Simulation summary

PBE predicts that the (11-20) facet of SrAl2Si2 (space group P-3m1, No. 164) (6.3 Å film) has a work function of 3.77 eV.
PBEsol gives the (11-20) facet of Al2CS (space group R3m, No. 160) (10.2 Å film) a work function of 4.06 eV.
PBE predicts that a (110) film of Rh (about 13 Å thick, with Ag for the outermost Rh) has a work function of 4.34 eV.
PBE gives the (110) facet of Pt (6.9 Å film) a work function of 5.10 eV. Measurements on it find a work function of 5.84 eV (single crystal, (110) face, field emission).
PBEsol gives a thin (10-10)-oriented layer of Ag (about 10 Å thick, with Pd for the outermost Ag) (remark: doubtful) a work function of 4.94 eV.
PBE predicts that the (010) surface of Pt2SiGe (space group Pmc21) (18.3 Å film) has a work function of 4.59 eV.
r2SCAN predicts that the (10-10) facet of TiSe (space group P63/mmc, No. 194) (11.6 Å film) has a work function of 3.87 eV.
LDA gives the (001) facet of B1 InN (9.3 Å film) a work function of 4.60 eV.